[r2SCAN+rVV10] orthorhombic TaReSi (Pnma): bulk modulus = 257 GPa
[r2SCAN] ZrTi2Ge (Cmcm): bulk modulus = 126 GPa
[PBEsol] orthorhombic La₃CuSn₂ (Pnma): bulk modulus = 47 GPa
[r2SCAN] GdPdIn (Pnma): bulk modulus = 92 GPa
[r2SCAN] tetragonal Mn₂AgZn₉ (P4/mmm): bulk modulus = 97 GPa
[r2SCAN+rVV10] tetragonal LaSnO (P4/nmm): bulk modulus = 75 GPa
[r2SCAN] MnTaO4 (P-1): bulk modulus = 177 GPa
[r2SCAN+D4] AsPO4 (Pnma): bulk modulus = 41 GPa
[r2SCAN] monoclinic Y₅TiN₄ (C2/m): bulk modulus = 110 GPa
[r2SCAN+U] Sr4Mg4ZnCo3(PO4)8 (P1): bulk modulus = 82 GPa
[r2SCAN] monoclinic Mg₂PtGe₂ (C2/m): bulk modulus = 90 GPa
[r2SCAN+rVV10] monoclinic RhRu₁₁O₄₈ (C2): bulk modulus = 17 GPa
[LDA] rocksalt titanium(IV) carbide (Fm3̄m): bulk modulus = 283 GPa; vs expt.: bulk modulus 254 GPa
[r2SCAN+rVV10] tetragonal Sr₂Ca₂As₂O (I4/mmm): bulk modulus = 59 GPa
[r2SCAN+rVV10] monoclinic silver dinitrate (C2/c): bulk modulus = 27 GPa
[r2SCAN] tetragonal LaMg₆Ga₂ (P4/mmm): bulk modulus = 49 GPa